{"formula": "Lu3SeS2", "sg": "P-3m1", "case": "(10-12)-oriented surface", "xc": "r2SCAN meta-GGA", "remark": "on (10−12), next to Lu", "transition-state energy E_TS for dissociative adsorption of H2 (r²SCAN) [eV]": 0.49}
{"formula": "Mn5Ge3", "sg": "P63/mcm", "case": "(10-12) surface", "xc": "r2SCAN meta-GGA", "remark": "on (10−12), next to Mn", "transition-state energy E_TS for dissociative adsorption of H2 (r²SCAN) [eV]": 0.30}
{"formula": "Ni4Zn3Si", "sg": "Im-3m", "case": "(110) surface", "xc": "r2SCAN meta-GGA", "remark": "on the Ni2ZnSi side of (110), next to Ni, at a higher saddle than the lowest, with the bond at 1.25 Å", "transition-state energy E_TS for dissociative adsorption of H2 (r²SCAN) [eV]": -0.01}
{"formula": "FeGa", "sg": "P4/mmm", "case": "(101) surface", "xc": "r2SCAN meta-GGA", "remark": "on (101), next to Fe", "transition-state energy E_TS for dissociative adsorption of H2 (r²SCAN) [eV]": 0.00, "adsorption energy ΔE_ads of H2 dissociated into neighboring fragments, calculated with r2SCAN [eV]": -0.50}
{"formula": "AgGe2Te3", "sg": "Immm", "case": "(103) surface", "xc": "r2SCAN meta-GGA", "remark": "on (103), next to Ge and Te", "transition-state energy E_TS for dissociative adsorption of H2 (r²SCAN) [eV]": 1.20}